Simulation summary

Q: What does harmonic transition-state theory on rev-vdW-DF2 give for the reaction Ti(N(CH3)2)4* + H* → Ti(N(CH3)2)3* + HN(CH3)2* on Al-terminated γ-TiAl(110) (remark: this method missed its lab check on barriers; a lower path, on which other bonds change too, may exist)?
A: The log10 of the forward rate constant in s⁻¹ (200 °C, per site at unit coverages) is -2.7, the log10 of the forward rate constant in s⁻¹ (300 °C, per site at unit coverages) is 0.2, the log10 of the forward rate constant in s⁻¹ (400 °C, per site at unit coverages) is 2.2 and the log10 of the backward rate constant in s⁻¹ (300 °C, per site at unit coverages) is -6.9.